Simulation summary

| Compound | Space group | Case | Theory | Remark | Result |
|---|---|---|---|---|---|
| dissociative attachment process e + MoCl2(OH) → Cl⁻ + MoCl(OH) in the gas phase | - | - | CCSD(T)//ωB97X-D3(BJ) | not checked against measurements | 0 K thermochemical threshold energy 0.60 eV |
| amorphous Ga-Zn oxide (Ga:Zn = 5:1) | - | O atom (bonded to 2 Ga and 1 Zn; 3.76 Å from the defect) at an O vacancy holding one H (charge -1; as H on metal; the missing O was bonded to 3 Ga; nearest metals Ga at 1.5 Å, Ga at 1.7 Å, Ga at 1.9 Å, Ga at 3.3 Å and Ga at 3.5 Å) | HSE06 on r²SCAN geometries | such values missed their lab check; a learned potential made the glass; metals trap two of the electrons, and in HSE06 such forms are almost never as stable as charge +1 | ¹⁷O quadrupole coupling C_Q (eQV_zz/h) 5.27 MHz |
| sinoite (Si2ON2) | - | Mg_Si defect, μi = μi(pure element) for every species | r²SCAN with HSE06 band edges | an unsure finite-size correction; not checked against measurements | formation energy with the Fermi level at midgap 2.51 eV; equilibrium charge state for a mid-gap Fermi level -2 e |
| gas-phase reaction Ru(C2H5)Cp(CO)2 + B(OH)(OSiH3)2 → Ru(OB(OSiH3)2)Cp(CO)2 + C2H6 | - | second reactant: a molecular model of boron's hydroxyl; surface modeled: silica | PW6B95-D3(BJ)//ωB97X-D3(BJ) | not checked against measurements | ΔHr(T = 298 K) -24.1 kJ/mol |
| ZnInGaO4 | R3m | Ag_Zn defect, μi = μi(pure element) for every species | r²SCAN with HSE06 band edges | not checked against measurements | formation energy with the Fermi level at midgap 4.03 eV; equilibrium charge state for a mid-gap Fermi level 0.00 e |
| layered hexagonal (held flat) AlN with compensating vacancies on 2.08% of the cation sites and compensating vacancies on 2.08% of the N sites | - | Al47N47 cell at its equilibrium lattice parameters | GGA-PBEsol | not checked against measurements | ΔE relative to wurtzite 136.8 meV per formula unit |
| amorphous indium gallium zinc oxide with an atomic ratio of In:Ga:Zn = 2:1:1 | - | O atom (bonded to 3 In and 1 Zn; 3.94 Å from the defect) at interstitial H (charge -1; as H on metal; nearest metals In at 1.8 Å, Zn at 1.9 Å, Zn at 1.9 Å, Zn at 2.3 Å and Ga at 3.2 Å) | LAK on r²SCAN geometries | such values missed their lab check; a learned potential made the glass; usually not the lowest form at this charge | ¹⁷O quadrupole coupling C_Q (eQV_zz/h) -1.19 MHz |
| 3-atom Ag cluster on bare W-terminated WC(0001) | - | lowest-energy 3D or upright configuration | r²SCAN+rVV10 | - | shortest Ag-Ag distance in the cluster 2.67 angstrom; distance to the nearest surface W atom 2.74 angstrom; net atomic charge summed over the cluster, Bader method -0.49 e; cluster net spin magnetic moment from Hirshfeld analysis 0.0 μB; adhesion energy relative to the free cluster frozen in its supported geometry (positive = bound) 5.40 eV |
| gaseous HfI | - | name: hafnium monoiodide | ωB97M-V//ωB97X-D3(BJ) | spin-contaminated | contribution of hafnium 5d atomic orbitals to the molecular orbital that loses an electron on vertical ionization 79 %; contribution of hafnium 6s atomic orbitals to the molecular orbital that loses an electron on vertical ionization 11 %; proportion of the orbital vacated on vertical ionisation lying outside the occupied shells of the free atoms 10 %; root-mean-square radius of the orbital emptied on vertical ionisation 1.4 angstrom |
| MoOI2 adsorbed on the Mo (110) facet | - | - | detailed balance with unit sticking on optB88-vdW//rev-vdW-DF2 | the same calculation in rev-vdW-DF2 missed its lab check on binding energies; some starts fell apart, so it may be short-lived | log10(k_des/s⁻¹) at 200 °C -45.2; log10(k_des/s⁻¹) at 300 °C -34.0; log10(k_des/s⁻¹) at 400 °C -26.2 |
| gaseous CHFBrI⁻ | - | doublet, in loosely held pieces, anion of: bromofluoroiodomethane | ωB97X-D3(BJ) | - | r(C-H) 1.097 angstrom; r(C-F) 1.338 angstrom; r(C-Br) 1.881 angstrom; r(C-I) 3.778 angstrom |
| NiAl | Pm-3m | freestanding (110) thin film (t = 1.21 nm), 6 monolayers | r²SCAN | this method missed its lab check on elements' work functions | electron work function 4.87 eV |
| acetylacetone (enol) adsorbed on bare monoclinic HfO2(001) | - | adsorbed as the whole molecule, 0.95 per square nanometre | r²SCAN+rVV10 | the surface is metastable, as it has a lower form; at best metastable, as a reacted form is lower in r2SCAN+rVV10; a bond of the surface opens | surface distortion energy 1.71 eV; deformation energy of the adsorbate 2.50 eV; adsorbate-surface interaction energy relative to the deformed fragments -7.04 eV; nonlocal dispersion component of E_ads -0.55 eV |
| N adsorbed on clean Ru(0001), coverage 4.0 nm⁻² | - | 0.76 nm² surface cell | rev-vdW-DF2//r²SCAN+rVV10 | r2SCAN+rVV10 missed its lab check on level shifts | φ 5.55 eV; shift in work function (ΔΦ) caused by the surface modification 0.31 eV |
| amorphous In-Ga oxide (In:Ga = 2:1) | - | O atom (bonded to 1 In and 2 Ga; 3.65 Å from the defect) at interstitial H (charge +1; as a hydroxyl; nearest metals In at 2.5 Å, In at 2.6 Å, Ga at 2.6 Å, In at 2.6 Å and In at 2.7 Å) | HSE06 on r²SCAN geometries | such values missed their lab check; a learned potential made the glass | ¹⁷O quadrupole coupling C_Q (eQV_zz/h) 5.09 MHz |
| single Au atom on freestanding monolayer 1H-MoS2 with one Mo and three adjacent S atoms removed from the upper face | - | adsorption from the upper side, relaxed | r²SCAN+rVV10 | this method missed its lab check | vertical displacement from the sheet midplane, upward positive 1.44 angstrom |
| low quartz (SiO2) | - | C_Si defect, charge +1, spin 1/2, about C1 symmetry, nucleus: O with 2 Si at 1.60 to 1.62 Å, 2.58 Å from the atom with the most spin | DD-PBE0 on HSE06 geometries | - | ¹⁷O hyperfine coupling (Axx + Ayy + Azz)/3 -4.17 MHz; ¹⁷O dipolar hyperfine coupling T (A∥ = a_iso + 2T) -7.18 MHz; electric quadrupole interaction constant eQV_zz/h of O-17 -5.52 MHz; integrated spin magnetization in the atom's Voronoi volume 0.035 electrons |
| reaction Sc(acac)* → Sc* + acac* on Al/Sc-terminated Al3Sc(111) | - | acac: acetylacetonate | optB88-vdW//rev-vdW-DF2 | this method puts whole depositions too far uphill | reaction energy for separately adsorbed reactants and products 1.34 eV |
| amorphous Si3N4 with 4.3 NH2 and 4.3 NH per nm² | - | reaction N-H* + SiMe(NMe2)3 → N-SiMe(NMe2)2* + HNMe2 (SiMe(NMe2)3 = tris(dimethylamino)(methyl)silane), 1.16 nm² cell | optB88-vdW//r²SCAN+rVV10 | not checked against measurements; its edge-sharing tetrahedra may be unusually reactive; one patch of a glass that a learned potential made; the slab has a lower form | ΔE, separated reactants → adsorbed products -1.22 eV; overall reaction energy, separated reactants to separated products -0.66 eV; gaseous product desorption energy 0.55 eV |
| gaseous MoH2F3 | - | name: trifluorodihydridomolybdenum | binary-encounter-Bethe (BEB) theory on Hartree-Fock orbitals with an ωB97M-V threshold | not checked against measurements; Hartree-Fock's electronic state may differ from DFT's | total EI cross section (10 eV) 0.0118 Å²; total EI cross section (12 eV) 0.127 Å²; total EI cross section (15 eV) 0.393 Å²; total EI cross section (20 eV) 1.30 Å²; total EI cross section (30 eV) 3.70 Å²; total EI cross section (50 eV) 6.08 Å² |
| clean (111) facet of Cu | - | reaction HfCp(NMe2)3 → Hf(C5H5)(NMe2)2* + NMe2* (HfCp(NMe2)3 = (cyclopentadienyl)tris(dimethylamido)hafnium) at a full inhibitor layer of methanesulfonic acid (bound by MeSO3H → CH3SO3* + ½ H2; 5.4 per nm²), 10 Pa gas pressure, 1.48 nm² cell | transition-state theory on rev-vdW-DF2//r²SCAN+rVV10 | not checked against measurements; a lower path may exist; a surface atom is drawn up, over an unknown barrier; an inhibitor lifts off the surface, over an unknown barrier; an unconfirmed saddle; includes a rearrangement of the surface; the inhibitors move aside, over an unknown barrier; the product can fall back, so it assumes a further step that takes 1 s; the reference layer relaxed to a lower form; with estimated vibrations | log₁₀ of the net reaction rate per surface site (s⁻¹) at 150 °C, side reactions ignored -21.3; log₁₀ of the net reaction rate per surface site (s⁻¹) at 250 °C, side reactions ignored -20.5; log₁₀ of the net reaction rate per surface site (s⁻¹) at 350 °C, side reactions ignored -20.0 |
| Pd5Pb3 | C2/c | r2SCAN-relaxed structure, c < b < a | PBEsol + Boltzmann transport with a constant mean free path | the same calculation in r2SCAN missed its lab check | ordinary ⟨RH⟩ (295 K, B → 0, orientation average) 0.057 ×10⁻¹⁰ m³/C |
| gas-phase dissociative electron attachment e⁻ + SiMe2(NCO) → SiMe2⁻ + NCO | - | - | PBE0-D3(BJ)//ωB97X-D3(BJ) | not checked against measurements | 0 K thermochemical threshold energy 3.70 eV |
| interstitial O in an Ru(0001)-electroded amorphous SiO2 stack with an areal O excess of 1.1 nm⁻² | - | distance to the outermost electrode plane 1.2 Å, interface 1, sheet density 10.5×10¹³ cm⁻² | LAK | one site in one model; only metastable here | number of electrons donated to the metal gate by the defect, Bader partitioning -0.95; Bader charge of the O atom -0.95 e |
| decomposition of surface-bound Ir(C2H5)(CO)3 to surface-bound Ir(C2H4)(CO)3 and hydrogen adatom on Ir(111) | - | - | r²SCAN+rVV10//rev-vdW-DF2 | the same calculation in rev-vdW-DF2 missed its lab check; a ligand is bound by another atom than usual; only an estimate, as no saddle converged; further bonds break past the saddle | forward activation barrier from the adsorbed reactant 0.35 eV |
| reaction 3/2 [RhCl(CO)2]2(g) + 11 SiH3Cl(g) → Rh3Si4(s) + 7 SiCl2(g) + 6 CO(g) + 33/2 H2(g) | - | - | ωB97M-V with measured sublimation enthalpies and rev-vdW-DF2's formation energy of the solid | this method missed its lab check | ΔHr at 298 K 3.48 eV |
| transition state in the aqueous cleavage of the Si-O bond of Si(CH3)3-OSiH3 (a cluster model of a low-k organosilicate) by H2PO4⁻ | - | 3 further explicit waters, etchant at 1 mol/L, direct path with no adduct; at this point: Si-O forms and Si-O breaks | ωB97M-V/SMD//B3LYP-D4 | - | Wiberg bond index (WBI) for the Si-O bond to the departing group 0.15; net atomic charge of the silicon centre from intrinsic atomic orbitals 1.52 e; IAO partial charge of the leaving oxygen atom -1.08 e; Wiberg bond index of the forming Si–O bond 0.53 |
| 3C-SiC (F-43m) with As on 3.12% of the Si sites (1.5×10²¹ cm⁻³) | - | periodic array of neutral dopants, at the undoped r2SCAN lattice, no spin-orbit coupling | r²SCAN | the same calculation in HSE06 missed its lab check | m*e,opt of the undoped host in the RBA at matched carrier density 0.372 m_e; bare plasma energy for the same number of electrons in the rigid bands of the undoped host 2.37 eV |
| AuGa2 | Fm-3m | - | HSE | not checked against measurements | AFS (sum of spin-up and spin-down) 29.2 Å⁻²; average carrier speed at the Fermi level 14.2 ×10⁵ m/s; DOS at EF 0.263 states/(eV atom) |
| ScAl | Pm-3m | anti-site disordering, LRO parameter 0.75, ordered = 1, random = 0 | r²SCAN on PBEsol geometries | run without spin, though such a defect may be magnetic | DOS at EF 0.68 states/(eV atom); per-atom energy increase over the pristine crystal 0.095 eV per atom |
| gas-phase dissociative electron attachment e⁻ + TiCl3(NHtBu) → TiCl3 + NHtBu⁻ | - | - | ωB97M-V//ωB97X-D3(BJ) | not checked against measurements | 0 K thermochemical threshold energy 2.42 eV |
| gaseous Mg(OEt)2 | - | name: diethoxomagnesium | PBE0-D3(BJ)//ωB97X-D3(BJ) | not checked against measurements | vertical IE 8.74 eV; adiabatic IE 8.69 eV; EA (adiabatic) 0.54 eV; vertical photodetachment energy of the anion 1.36 eV |